{"compound": "In2Ga2SSe3", "space_group": "No. 156", "system": "-1% (0001) biaxial strain", "method": "HSE06", "calculated smallest direct gap [eV]": 1.593}
{"compound": "YSc2InN4", "space_group": "No. 139", "method": "LDA", "volume [Å³ per atom]": 12}
{"compound": "GeBiSbSe4", "space_group": "I-4m2", "system": "at 4 GPa", "method": "PBEsol", "calculated band gap [eV]": 0.0}
{"compound": "TiNi4As2", "space_group": "No. 136", "system": "uniaxially strained by -1.5% along [110]", "method": "PBEsol", "density of states within about 0.4 eV of the Fermi level [states/eV per atom]": 0.790, "energy relative to the unstrained cell [meV/atom]": 1.596, "uniaxial stress, positive in tension [GPa]": -2.826}
{"compound": "V2WNb2C5", "space_group": "No. 166", "system": "-1% (0001) biaxial strain", "method": "PET-OMAD-S (machine-learned potential)", "energy relative to the unstrained cell [meV/atom]": 2.969, "mean in-plane stress, positive in tension [GPa]": -4.867}
{"compound": "PbSrTi2O6", "space_group": "P4mm", "system": "+1.5% uniaxial strain along [110]", "method": "PBEsol", "energy relative to the unstrained cell [meV/atom]": 2.019, "uniaxial stress, positive in tension [GPa]": 3.740}
{"compound": "Li2TaSbO6", "space_group": "R-3", "method": "PBE", "elastic constant C13 [GPa]": 99.51, "elastic constant C33 [GPa]": 274.4, "elastic constant C44 [GPa]": 119.3, "Poisson's ratio (Hill average)": 0.217, "longitudinal speed of sound in a polycrystal [km/s]": 6.689, "transverse speed of sound in a polycrystal [km/s]": 4.019}
{"compound": "CdSnZnO3", "space_group": "No. 99", "method": "rev-vdW-DF2", "volume [Å³ per atom]": 16}